monoclinic Zr2VN2 (C2/m), (110) surface, 4.1 Å film by r2SCAN meta-GGA -> surface formation energy 2.51 J m⁻²
trigonal Ta5Mo (P-3m1), substitutional vanadium on the molybdenum site, 1 in 6 by HSE06 hybrid DFT -> average DOS within approximately ±0.4 eV of the Fermi level 0.908 states/eV per atom
In8As3Sb5 (R3m), neutral In vacancy (site 6 of 8), 48-atom cell, from the pure elements by r2SCAN meta-GGA -> E_form 2.65 eV
Cu2Cr3SbS8 (R-3m), neutral Cu vacancy, 28-atom cell, from the pure elements by r2SCAN meta-GGA -> E_form 1.34 eV
PtMn (P4/mmm), Si substituting for Pt, 1 in 16 by HSE06 hybrid DFT (remark: doubtful: the run may have ended in a false, metastable or unconverged electronic or spin state) -> average DOS within approximately ±0.4 eV of the Fermi level 0.270 states/eV per atom, max. atomic spin moment ms 4.239 μB
trigonal HgZn2S3 (P3m1), (11-20) surface, 9.7 Å film by DFT-LDA -> computed band gap 1.73 eV
2H-copper aluminum dioxide by mBEEF -> computed largest spacing between adjacent energy levels near the Fermi level 2.265 eV, computed energy gap between occupied and unoccupied states 2.265 eV
trigonal Pt2In3 (P-3m1), substitutional hafnium on the indium site (Hf_In) (11-fold site), 5.56% Hf by r2SCAN meta-GGA -> cell length a 4.571 Å, lattice parameter c 5.582 Å, average bond length at the dopant site (11 nearest neighbors) 2.998 Å, per-atom volume change ΔV/V0 0.406 %
orthorhombic Y5Ni2As (Fmmm), neutral vacancy on the arsenic sublattice (V_As), 32-atom cell, from the pure elements by r2SCAN meta-GGA -> E_form 4.04 eV
tetragonal Hf5MnRh4 (P4/mmm), (110) surface, 9.0 Å film by HSE06 hybrid DFT -> work function Φ 3.98 eV
orthorhombic Hf2Zr2CN (Cmmm) by optB88-vdW -> computed band gap 0.00 eV
tetragonal Ti8Al (I4/mmm), (001) surface, 5.9 Å film by HSE03 -> work function Φ 3.81 eV
cubic copper selenophosphate (P-43m), neutral selenium-on-phosphorus antisite defect (Se_P), 32-atom cell by HSE06 hybrid DFT -> average DOS within approximately ±0.4 eV of the Fermi level 0.231 states/eV per atom
trigonal Hf2TaSnS8 (P3m1), neutral vacancy on the sulfur sublattice (V_S) (site 7 of 8), 48-atom cell by TASK -> average DOS within approximately ±0.4 eV of the Fermi level 0.214 states/eV per atom
Ca2MoO5 (C2) by PET-OMAD-S (machine-learned potential) (remark: without LO-TO splitting) -> highest optical phonon frequency at Γ 789 cm⁻¹
monoclinic BaVAs2O8 (C2/m) by HSE06 hybrid DFT -> computed band gap 2.79 eV